DFT results

Within DD-PBE0 on HSE06 geometries, vanadium at an interstitial site in diamond cubic silicon (charge +1, spin 2, about D2d symmetry, nucleus: Si with 4 Si at 2.35 to 2.42 Å and 1 V at 2.75 Å, 2.75 Å from the atom with the most spin, mean of 2 alike) (remark: the ground state is unsure; the isotropic part lacks core polarization) is found to have a ²⁹Si a_iso of 1.42 MHz and an axial component b of the ²⁹Si hyperfine tensor (A∥ = a + 2b) of -2.28 MHz.

Yttrium substituting for silicon in β-silicon nitride (charge +1, spin 1, about Cs symmetry, nucleus: Si with 4 N at 1.69 to 1.78 Å, 1.78 Å from the atom with the most spin) was studied in DD-PBE0 on HSE06 geometries (remark: the isotropic part lacks core polarization), where its ²⁹Si a_iso equals 17.6 MHz and its axial component b of the ²⁹Si hyperfine tensor (A∥ = a + 2b) equals -1.09 MHz.